Simulation summary

Compound & Case & Method & Remark & Adsorption energy E$_{ads}$ (negative = bound) [eV] \\
\hline
SiH2Cl2 adsorbed on Si-terminated MnP-type RhSi(011) (axes b < a < c) precovered with 4.4 PF3 per nm² & lateral cell area: 1.58 nm² & optB88-vdW//rev-vdW-DF2 & the same calculation in rev-vdW-DF2 missed its lab check on clean surfaces & -0.46 \\
I atom adsorbed on Rh(111) precovered with 1.9 methylcyclopentadienyl (MeCp) groups per nm² & lateral cell area: 1.57 nm² & RPBE//rev-vdW-DF2 & the same calculation in rev-vdW-DF2 missed its lab check on clean surfaces & -2.61 \\